DFT results

- clean Co(0001), surface Co atom (bonded to 9 Co, and to 3 C of the adsorbate; 0.3 Å above the adsorbate-free surface's top heavy atom) beside intact adsorbed hexafluorobutadiene, surface coverage 1.19 nm⁻²: RPBE ΔSCF on r²SCAN+rVV10 geometries (remark: its lab check passed, but had no case like this; its calibration, in a metal, may not carry over; about the mean of a spin-split line) binding energy of the Co 2p3/2 photoemission line (zero at the Fermi level, calibrated using one measured line) 778.42 eV
- bare CoSi2(111) slab whose topmost trilayer is Si–Co–Si, surface Co atom (bonded to 7 Si, and to C of the adsorbate; 0.4 Å below the adsorbate-free surface's top heavy atom) beside reacted CF3COOH (split into OH (on Co and Si) and C2F3O (on Co and Si)), surface coverage 0.91 nm⁻²: r²SCAN ΔSCF on r²SCAN+rVV10 geometries (remark: its lab check passed, but had no case like this; its calibration, in a metal, may not carry over; other products may be lower) binding energy of the Co 2p3/2 photoemission line (zero at the Fermi level, calibrated using one measured line) 779.03 eV